Calculated properties

| Crystal | Space group | System | Theory | Result |
|---|---|---|---|---|
| Al₂In₅P₅As₂ | Imm2 | - | SevenNet-0+D3(BJ) (machine-learned potential) | Hill shear modulus 26.02 GPa; Hill Young's modulus EH 69.15 GPa; polycrystalline Poisson's ratio ν (Hill average) 0.329; empirical Vickers hardness estimate 3.929 GPa; isotropic aggregate VP 4.761 km s⁻¹; vt (polycrystal) 2.405 km s⁻¹ |
| SnHf₂SSe₅ | P3m1 | (0001) in-plane biaxial strain of +1% | MGGAC | electron effective mass 0.49 m0 |
| Al₅Ga₃N₇Sb | P3m1 | - | HSE06 | D(E) averaged from about 0.4 eV below to about 0.4 eV above EF 0.058 states/eV per atom |
| SrAg2SnS3Se | P1 | -1.5% uniaxial strain along [010] | PET-OMat-S (machine-learned potential) | volume per atom 25.5 A^3/atom |